{"formula": "orthorhombic CdZn3Te3Se", "sg": "#25", "xc": "r2SCAN", "formation energy [eV per atom]": -0.6}